* OH-terminated amorphous HfO2 (6.7 OH nm⁻²), reaction Hf(NMe2)4 → HfC8H24N4(H)* (in which the surface's O-H bond parts, with what it took from the surface in brackets; Hf(NMe2)4 = tetrakis(dimethylamido)hafnium) at a full inhibitor layer of 1,2,4-triazole (bound by triazole + OH* → C2H2N3* + H2O; 4.2 per nm²), 1.19 nm² surface unit cell, gas-phase pressure of 10 Pa: transition-state theory on HSE06-D3(BJ)//r2SCAN+rVV10 (remark: not checked against measurements; one patch of a glass that a learned potential made; with estimated vibrations) Arrhenius activation energy Ea with the adsorbed state as initial state, T = 250 °C 0.63 eV, log k (base 10, k in s⁻¹) for the surface reaction from the adsorbed state at 250 °C 7.0, log10 kr (reverse reaction, kr in s⁻¹) at 250 °C 4.7, log10 of the site-normalised forward rate (s⁻¹) at 250 °C, reverse step neglected 1.3
* amorphous In-Zn oxide (In:Zn = 1:3), O atom (neighbours Zn at 1.89 Å (which has 3 O), In at 2.09 Å (4 O), In at 2.13 Å (6 O); 3.0 Å from the defect) at an O vacancy holding one H (charge -1; as H on metal; the missing O was bonded to 1 In and 3 Zn; nearest metals Zn at 2.0 Å, Zn at 2.1 Å, Zn at 2.4 Å, In at 2.5 Å and Zn at 3.1 Å): LAK ΔSCF on r2SCAN geometries (remark: not checked against measurements; a learned potential made the glass; it may ionize in a larger cell; metals trap two of the electrons, and in HSE06 such forms are almost never as stable as charge +1; includes a lasting rearrangement of the glass; without the cell's charged background, about 0.2 eV higher per unit of positive charge) O 1s core-level binding energy shift relative to the O average in the defect-free film -0.67 eV
* amorphous SiO2 with 4.1 OH per nm², C atom (in C2H8NSi; bonded to 3 H and N; one of 2 alike) of the adsorbed product of the step O-SiH(NMe2)2* → O-SiH2(NMe2)* + MeN=CH2 (earlier: SiH(NMe2)3 binds at O-H and loses NMe2 as HNMe2), coverage 0.69 per nm²: r2SCAN+rVV10 (remark: one small patch, and a learned potential made the glass; the surface is metastable, as it has a lower form; the product may have lower forms) shortest C-H bond distance 1.09 angstrom, longest C–H bond 1.10 angstrom, C-N bond distance 1.47 angstrom, height along the surface normal, measured from the adsorbate-free slab's topmost heavy atom -0.6 angstrom
* Cu (Fm-3m, #225), (111)-oriented surface, without surface reconstruction: PBEsol (remark: not checked against measurements) surface energy σ 1.6 J/m^2 [measured: Cu (Fm-3m): mean surface energy 1.725 J/m² (crystal-vapour)]
* alpha-Al2O3 (R-3c), C on Al's site next to interstitial H, charge +1, spin 1/2, about C1 symmetry, nucleus: O with 4 Al at 1.84 to 1.97 Å, 2.55 Å from the atom with the most spin: PBEsol on HSE06 geometries (remark: this charge is never the stable one) a_iso(¹⁷O) -8.13 MHz, oxygen-17 anisotropic hyperfine constant b, defined by A∥ = a + 2b -3.25 MHz, ¹⁷O quadrupolar coupling constant CQ 2.35 MHz, spin density integrated over the atom's Voronoi cell 0.022 electrons
* InGaZnO4 (indium gallium zinc oxide) (P2/m, #10), scandium-for-gallium substitution, ordered rows of gallium and zinc, defect charge 0: r2SCAN mean Bader charge per atom for 4 O atoms lying 2.0 Å from the defect center -1.32 e, Bader charge of one O atom 2.2 Å from the defect center -1.33 e, Bader charge of one Ga atom 3.1 Å from the defect center 1.93 e, mean Bader charge per atom for 2 Zn atoms lying 3.2 Å from the defect center 1.33 e, mean Bader charge per atom for 3 Zn atoms lying 3.3 Å from the defect center 1.33 e, mean Bader charge per atom for 2 Ga atoms lying 3.3 Å from the defect center 1.92 e
* the reaction cyclo[CH(O)CHCHCHCHCH]* + O* → cyclo[CCHCH(O)CHCHCH]* + OH* on Mo(321): rev-vdW-DF2 d(C–H) at the transition state for the bond being cleaved 1.59 angstrom, TS H···O distance (bond formation) 1.12 angstrom, magnitude of the imaginary frequency at the transition state in the rigid-slab approximation 747 cm-1, Q_ads^TS (Bader, net) -2.55 e, ΔZPE‡ (forward) -0.15 eV
* H-passivated Si(100)-2×1 with each dimer atom bonded to one H, reaction Si-H* + PH2(tBu) → Si-PH(tBu)* + H2 (PH2(tBu) = (tert-butyl)phosphine), 1.18 nm² supercell: optB88-vdW//r2SCAN+rVV10 (remark: not checked against measurements; the gaseous product is hardly bound there) reaction energy to the adsorbed products, relative to the separated reactants -0.16 eV
* RuF5(a) + Si(CH3)3(a) → RuF4(a) + SiF(CH3)3(a) on a Ru(0001) surface: harmonic transition-state theory on rev-vdW-DF2 (remark: this method missed its lab check on barriers; further bonds break past the saddle) log10 of the backward rate constant in site⁻¹ s⁻¹ at 300 °C and unit coverages 1.4
* a-InZnO (In:Zn = 1:5), In atom (with a share of the trapped electrons; neighbours O at 2.19, 2.20, 2.23 and 2.28 Å; nearest metal Zn at 2.91 Å; 1.93 Å from the defect) at an O vacancy (charge 0; the missing O was bonded to 3 In; nearest metals In at 1.8 Å, In at 1.9 Å, In at 2.3 Å, Zn at 3.1 Å and Zn at 3.2 Å): LAK on r2SCAN geometries (remark: such values missed their lab check, which had only other elements; a learned potential made the glass) C_Q(¹¹⁵In) 290 MHz, quadrupolar asymmetry parameter ηQ 0.21
* an adatom of In on free-standing monolayer InSe: HSE06 (remark: depends on the cell's size; such values missed their lab check) (0/−) defect level above the top of the valence band 2.50 eV, (0/−) defect level below the bottom of the conduction band -0.23 eV, (0/-1) transition level referenced to vacuum -3.93 eV
* gas-phase dissociation TMDSO → (CH3)2SiHOSiH(CH2)CH3 + H, parent molecule: 1,1,3,3-tetramethyldisiloxane: r2SCAN-D4//ωB97X-D3(BJ) (remark: not checked against measurements) bond dissociation energy at 0 K 4.11 eV